We ran HISS on an aluminum–nitrogen divacancy (V_Al–V_N) in aluminum nitride (net spin 1 μB at charge -1 and 0 μB at charge -2) (remark: a lower electronic state was found; such values missed their lab check) and found that its ΔE_rel at q = -1, initial geometry q = -2 is 1.21 eV, its Huang–Rhys factor for lattice relaxation after the charge-state change -2 → -1, evaluated in charge state -1 is 28, its effective vibrational energy ħΩ of the charge -1 state along the -1/-2 configuration coordinate is 38 meV, its ΔE_rel at q = -2, initial geometry q = -1 is 1.30 eV, its Huang–Rhys factor for lattice relaxation after the charge-state change -1 → -2, evaluated in charge state -2 is 26 and its effective vibrational energy ħΩ of the charge -2 state along the -1/-2 configuration coordinate is 45 meV. We ran r²SCAN with semicore states on an O atom (bonded to 3 In at 2.11 to 2.15 Å) in amorphous In-Zn-O with In:Zn = 5:1 (defect-free, quenched sample 3) (remark: such values missed their lab check; a learned potential made the glass) and found that its ¹⁷O quadrupolar coupling constant C_Q is 4.93 MHz. When an O atom (neighbours Ga at 1.96 Å (which has 5 O), In at 2.08 Å (6 O), In at 2.08 Å (5 O); 2.61 Å from the defect) at an O vacancy holding one H (charge +1; as H on metal; the missing O was bonded to 4 In; nearest metals In at 2.2 Å, In at 2.2 Å, In at 2.4 Å, In at 2.6 Å and In at 3.6 Å) in amorphous In-Ga oxide (In:Ga = 2:1) is calculated with HSE06 on r²SCAN geometries (remark: such values missed their lab check; a learned potential made the glass), the ¹⁷O quadrupolar coupling constant C_Q is 5.32 MHz and the asymmetry parameter η of the electric field gradient tensor is 0.09. We ran PBEsol on the amorphous phase of Mo36Si24C40 (melt-quenched) (remark: some light atoms bonded to each other; a learned potential made the glass) and found that its typical Si–Si nearest-neighbor distance is 2.53 Å, its typical interatomic distance from silicon to the closest molybdenum is 2.50 Å, its typical interatomic distance from silicon to the closest carbon is 1.92 Å, its typical Mo–Mo nearest-neighbor distance is 2.78 Å, its typical interatomic distance from molybdenum to the closest carbon is 2.08 Å and its typical C–C nearest-neighbor distance is 1.81 Å. When a potassium-for-aluminum substitution (K_Al) in cubic AlIn3As4 [#215] (an ordered alloy) is calculated with HSE06 (remark: a charge may not be stable), the most positive stable charge is 1 e. We ran r²SCAN on the 11 O atoms (those within 4 Å of the defect) at an O vacancy (charge +2; the missing O was bonded to 3 In and 1 Ga; nearest metals Ga at 2.0 Å, In at 2.3 Å, In at 2.7 Å, In at 2.8 Å and In at 3.1 Å) in amorphous In-Ga-O with In:Ga = 3:1 (remark: not checked against measurements; a learned potential made the glass; without the cell's charged background, about 0.2 eV higher per unit of positive charge) and found that its mean O 1s binding energy shift in the initial-state approximation, relative to the same atoms without the defect is 0.29 eV. We ran rev-vdW-DF2 on the elementary step N2H4* → NH2NH* + H* on CO-covered Mo(110) with 12.5 preadsorbed CO per nm² (1.12 nm² cell) and found that its d_TS(N-H), breaking bond is 1.31 Å, its ν‡ (magnitude of the imaginary frequency, fixed slab) is 1245 1/cm, its net charge on the adsorbate at the saddle point (Bader partitioning) is -0.11 e and its zero-point energy correction to the forward activation energy is -0.19 eV. We ran r²SCAN on In on Ge's site next to interstitial Li in diamond-cubic Ge [Fd-3m] (at the measured lattice, charge 0) (remark: such values missed their lab check; one k-point can split like atoms by about 0.3 eV) and found that its initial-state E_B(defective) − E_B(pristine) for Ge 2p, averaged over 3 atoms 2.4 Å from the defect center is -0.32 eV, its initial-state E_B(defective) − E_B(pristine) for Ge 2p, averaged over 3 atoms 3.3 Å from the defect center is 0.09 eV, its germanium 2p initial-state core-level shift (CLS) in binding energy with respect to the pristine crystal, for the one atom with the lower value among 2 inequivalent types 3.8 Å from the center of the defect is -0.42 eV, its initial-state ΔE_B(Ge 2p) w.r.t. perfect crystal (avg. of 3 atoms at r = 3.8 Å from defect center, higher-valued of 2 site types at this r) is 0.14 eV, its Ge 2p XPS binding energy shift from the pristine host (initial-state approximation, one atom 4.2 Å away from the defect center) is -0.05 eV and its initial-state E_B(defective) − E_B(pristine) for Ge 2p, averaged over 3 atoms 5.0 Å from the defect center is -0.08 eV. When the V_Zr–B complex in cubic zirconium carbide [#225] (B next to 4 C, host C displaced off the lattice sites) is calculated with r²SCAN (remark: not checked against measurements; the lone vacancy reconstructs, with host C displaced off the lattice sites), the binding energy of interstitial boron to the vacancy excluding ZPE (positive for attraction) is 4.02 eV and the interstitial B–vacancy binding energy including zero-point energy (positive = attractive) is 4.05 eV. We ran PBEsol (partly with r²SCAN force constants) + T-matrix on a tungsten-for-indium substitution (W_In) in rhombohedral indium gallium zinc oxide [#160] (ordered model, charge +3) (remark: not checked against measurements; the defect's scattering is probably a little low; a charged defect's resonance can depend on the cell's size; the change in the bonds probably reaches beyond the atoms calculated; the real, disordered material conducts heat much less well) and found that its lowest resonance frequency in phonon scattering from the phase shifts, including broad resonances is 1.5 THz. When aluminum diffusing by the vacancy mechanism in orthorhombic dinickel silicide [#62] (on Ni's site, paired with a vacancy of Ni, axes b < a < c) is calculated with r²SCAN (remark: this method missed its lab check), the E_a for diffusion at constant c_v is 1.19 eV. When an O vacancy with added 2 H near the interface of amorphous Al2O3 on ZnO(11-20) (0.5 Å into the ZnO from interface 1) is calculated with HISS (remark: one site in one model; not checked against measurements), the total binding energy with respect to 2 isolated H atoms (positive = stable), with the charge state held at +2 is 6.61 eV, the total binding energy with respect to 2 isolated H atoms (positive = stable), with the charge state held at +1 is 3.68 eV, the total binding energy with respect to 2 isolated H atoms (positive = stable), with the charge state held at 0 is 4.77 eV and the binding energy of 2 H atoms with respect to free atoms, positive for bound, Fermi level at the ZnO conduction-band edge is 5.21 eV. When the reaction SiH4* + Br* → SiH3* + HBr* on Si-terminated Mo3Si(110) precovered with 7.4 Br per nm² (1.35 nm² cell) is calculated with harmonic transition-state theory on RPBE//rev-vdW-DF2 (remark: the layer rearranges into a higher form than its reference, and a lower one may exist; an adsorbed state may be short-lived; the barrier may be too high, as the path starts above the reactants' lowest state; only an estimate, as no saddle converged), the lg(k_rev/s⁻¹) at 300 °C, site-normalised, unit coverages is -18.3. We ran r²SCAN on an O vacancy near the interface of amorphous Al2O3 on bixbyite In2O3(001) (3.1 Å into the amorphous Al2O3 from interface 2, at a site bonded to 3 Al, Fermi level at the VBM of bixbyite In2O3, against O2 molecules) (remark: one site in one model; not checked against measurements) and found that its formation energy (q = +1) is 3.91 eV and its formation energy (q = 0) is 6.44 eV. We ran ωB97M-V//ωB97X-D3(BJ) on the gas-phase ion-pair formation e⁻ + Hf(NMe2)3(O2CH) → Hf(NMe2)3⁺ + O2CH⁻ + e⁻ (remark: not checked against measurements) and found that its minimum energy thermochemically required for the reaction at 0 K is 7.78 eV. When Ge-substituted InN (P63mc, In-site dopant fraction 6.25%, dopant concentration 2.0×10²¹ cm⁻³) (periodic array of neutral dopants, at the undoped r2SCAN lattice, no spin-orbit coupling) is calculated with r²SCAN (remark: the same calculation in HSE06 missed its lab check), the shift of the absorption edge to higher energy in the dopant-free host with the same number of extra electrons in jellium is 2.300 eV, the optical mass of the pristine host at the same free-electron density with compensating jellium is 0.577 m_e and the bare plasma frequency ω_p of the dopant-free host with equally many electrons in jellium is 2.19 eV. We ran LAK on r²SCAN geometries on an H atom (neighbours Ga at 1.65 Å (which has 3 O), Zn at 1.84 Å (3 O); nearest O at 2.59 and 2.71 Å) at an O vacancy holding one H (charge +1; as H on metal; the missing O was bonded to 2 Ga and 1 Zn; nearest metals Zn at 1.9 Å, Ga at 2.0 Å, Ga at 2.5 Å, Ga at 3.1 Å and Ga at 3.2 Å) in amorphous Ga-Zn-O with Ga:Zn = 2:1 (remark: such values missed their lab check, which had only other elements; a learned potential made the glass) and found that its nuclear quadrupole coupling constant C_Q of ²H is 0.064 MHz and its asymmetry parameter η of the electric field gradient tensor is 0.30. When the reaction O-AlMe(OH)* + H2O → O-Al(OH)2* + CH4 (co-reactant's ligand exchange; following O-H* + AlMe3 → O-AlMe2* + CH4 and then O-AlMe2* + H2O → O-AlMe(OH)* + CH4; the grafted Al is bonded to one O and one OH of the surface) on (101) surface of α-cristobalite SiO2 with 4.9 Q³ silanols per nm² (1.63 nm² cell) is calculated with HSE06-D3(BJ)//r²SCAN+rVV10 with a ωB97M-V cluster correction (remark: not checked against measurements), the reaction energy with reactants and products at infinite separation is -1.36 eV, the E(adsorbed products before desorption) − E(separated reactants) is -1.52 eV and the E_des of the gas-phase product is 0.16 eV. We ran ωB97M-V/C-PCM//B3LYP-D4 on SiF3-SiH3 + H2O2 + F⁻ in water, oxidation at the Si-Si bond (cluster model of silicon) (3 further explicit waters, etchant at 1 mol/L, its parts already together, multistep oxidation) (remark: this method missed its lab check) and found that its Gibbs free energy of association of the separated reactants into the reactant complex at 25 °C is 23.5 kJ/mol, its free energy of intermediate 1 (adduct) at 25 °C with respect to the separated reactants is -29.1 kJ/mol, its ΔG(IM2) relative to isolated reactants (adduct, T = 25 °C) is 21.2 kJ/mol, its G_rel(TS3) referenced to separated reactants, Si-O bond making, Si-Si and O-O bond breaking plus H transfer, 25 °C is 38.7 kJ/mol and its product-complex free energy at 25 °C, referenced to the free reactants is -577.3 kJ/mol. We ran r²SCAN+rVV10 on the band of the O-H stretch of OH bonded to two Zr (4 modes per cell) at the reacting site before the step O-H* + HfCl4 → O-HfCl3* + HCl on (001) facet of monoclinic ZrO2 hydroxylated to 7.5 bridging OH sites per nm² (1.1 nm² cell) (remark: such values missed their lab check in r2SCAN+rVV10) and found that its mean harmonic wavenumber weighted by IR intensity is 3812 1/cm, its anharmonic frequency (Morse estimate) is 3626 1/cm and its harmonic frequency with H replaced by D is 2774 1/cm. We ran r²SCAN on the zinc–beryllium complex (Zn_Ga–Be_i) in gallium nitride (charge +1) and found that its Bader charge on a single N atom at 3.0 Å from the defect centre is -1.61 e, its Bader charge on a single Ga atom at 3.2 Å from the defect centre is 1.63 e, its Bader charge on a single Ga atom at 3.8 Å from the defect centre is 1.60 e, its mean Bader charge on 3 Ga atoms at 3.9 Å from the defect centre is 1.62 e and its Bader charge on a single Ga atom at 4.8 Å from the defect centre is 1.62 e. We ran HSE06 on an O vacancy near the interface of SiO2 on the polar faces of Al0.25Ga0.75N (1.4 Å into the amorphous SiO2 from interface 2, the N face, (000-1), of Al0.25Ga0.75N against SiO2, at a site bonded to 2 Si) (remark: one site in one model; a metastable level; not converged with the cell's size; this method missed its lab check) and found that its E_t − E_v (+2/+1), Al0.25Ga0.75N is 2.55 eV, its depth of the (+2/+1) level below the Al0.25Ga0.75N conduction band minimum is 1.17 eV, its trap energy E_T − E_V for the +2/+1 transition, with respect to the a-SiO2 valence band is 3.41 eV and its conduction band minimum of amorphous SiO2 minus the (+2/+1) charge transition level is 4.06 eV. We ran HSE06 on an O vacancy with added 2 H near the interface of SiO2 on Si(001) (model 2) (0.8 Å into the Si from interface 1) (remark: one site in one model; not checked against measurements) and found that its binding energy (positive if bound) relative to 2 separate atoms of interstitial H 7.0 Å into the Si (Fermi level at the VBM of Si) is 1.66 eV, its binding energy (positive if bound) relative to 2 separate atoms of interstitial H 7.0 Å into the Si (Fermi level at mid-gap of Si) is 2.79 eV and its binding energy (positive if bound) relative to 2 separate atoms of interstitial H 7.0 Å into the Si (Fermi level at the CBM of Si) is 2.47 eV. When SiH3CH3* → CH3* + SiH3* on Cl-precovered, Si-terminated NbSi2(10-12) (9.1 Cl/nm²) (1.53 nm² cell) is calculated with harmonic transition-state theory on rev-vdW-DF2 (remark: this method missed its lab check on clean surfaces' barriers; the layer has a lower arrangement that the search missed; the surface itself rearranges; the layer rearranges into a lower form than its reference; the search may have missed a lower arrangement of the layer; may include a further rebuilding of the surface; only an estimate, as no saddle converged), the log10 of the reactive sticking coefficient at 300 °C, neglecting site blocking by the layer is -14.6. When wurtzite AlN co-doped with Li (12.5% of cation sites) and Si (25% of cation sites) (stress-free, one quasi-random Al30Si12Li6N48 cell, uniform polarization reversal through the layered hexagonal structure) is calculated with HSE06 on r²SCAN+rVV10 geometries (remark: not checked against measurements), the ferroelectric switching barrier is 224.2 meV per formula unit. We ran TASK on an O vacancy near the interface of Al2O3 on In-terminated InP(001) (1.1 Å into the amorphous Al2O3 from interface 1, the upper cation-terminated (001) face of InP against Al2O3, at a site bonded to 2 Al + 1 In) (remark: one site in one model; shallow levels aren't counted; a lower structure may be missing) and found that its thermodynamically stable charge state for E_F at the InP valence band maximum is 2 e and its q(E_F = E_CBM), InP is 0.00 e. We ran r²SCAN on r²SCAN+rVV10 geometries on the reaction In-O + NH3 → In-NH2 + H-O of one molecule with one In-O bond in amorphous In2O3 (at one 2.15 Å bond picked as typical, with the attacked In bonded to 5 O, and the leaving O to 4 In at angles of 99°, 102° and 107° to the bond) (remark: the same calculation in r2SCAN+rVV10 missed its lab check on reaction energies; a learned potential made the glass; other bonds change too; the search is unsure in glasses with a metal; the attacked bond doesn't fully break) and found that its overall reaction energy from the free gas molecule and guest-free glass to the product (negative if downhill) is 1.87 eV. When Si on In's site in InAlP2 [P-4m2] is calculated with r²SCAN with HSE06 band edges + a hydrogenic model with r²SCAN's band mass (remark: this method missed its lab check), the ε(+/0) − E_v is 2.22 eV and the E_c − ε(+/0) is 0.05 eV. When an O atom (bonded to 3 Ga; 3.06 Å from the defect) at an O vacancy (charge 0; the missing O was bonded to 3 Ga; nearest metals Ga at 1.5 Å, Ga at 1.6 Å, Ga at 2.1 Å, Ga at 3.2 Å and Ga at 3.4 Å) in Ga2O3 in the amorphous phase is calculated with LAK on r²SCAN geometries (remark: such values missed their lab check; a learned potential made the glass), the ¹⁷O quadrupolar coupling constant C_Q is 5.54 MHz. When CH4 on the fluorinated MgO(111) surface (bridging F, 13.1 per nm²) (coverage 1.09 per nm², intact) is calculated with HSE06-D3//r²SCAN+rVV10 (remark: not checked against measurements), the binding energy to the surface (negative if bound) is -0.15 eV. We ran LAK with a full core hole on r²SCAN geometries on an O atom (neighbours Ga at 1.83 Å (which has 4 O), Ga at 1.83 Å (4 O), Zn at 1.90 Å (4 O)) in amorphous In-Ga-Zn-O (In:Ga:Zn = 1:4:1) (defect-free, quenched sample 1, 1 eV broadening, energy scale calibrated to ZnO's measured peak) (remark: not checked against measurements; a learned potential made the glass) and found that its absolute height of the 1st of 3 peaks in the oxygen K-edge absorption spectrum is 1.53 Mb, its cross section at the 2nd of 3 maxima in the O K-edge NEXAFS is 1.01 Mb and its photoabsorption cross-section σ at the 3rd of 3 O K-edge peaks is 0.37 Mb. We ran r²SCAN on yttrium diffusion along the Σ5 (210)[001] symmetric tilt grain boundary in fcc rhodium (remark: this method missed its lab check) and found that its Y_Rh–V_Rh pair migration barrier along [001] is 2.75 eV and its energy barrier for Y interstitial or interstitialcy migration along [1-20] is 2.52 eV.